Computed values

With MGGAC, we obtain for H_i^× in TiIrAl3 in Pm-3m, no. 221 (periodic cell with 30 atoms) a density of states within about 0.4 eV of the Fermi energy of 0.564 states/eV per atom, a spin polarization near the Fermi level of 61.66 %, a net spin magnetization integrated over the cell of 7.013 μB and a largest atomic spin magnetic moment of 0.910 μB.